First-principles data

At the HSE06, on the structure from r2SCANh level, Lu3CuSiS7 in No. 173 shows a high-frequency dielectric constant (HSE06) of 6.55. According to HSE06, on the structure from HSEsol, Mg2SeS in No. 166 has a high-frequency dielectric constant (HSE06) of 5.43. At the HSE06, on the structure from r2SCAN level, CuBS2 in I-42d shows a high-frequency dielectric constant (HSE06) of 6.88. At the HSE06, on the structure from r2SCAN level, KAgPdF6 in F-43m shows a high-frequency dielectric constant (HSE06) of 2.58.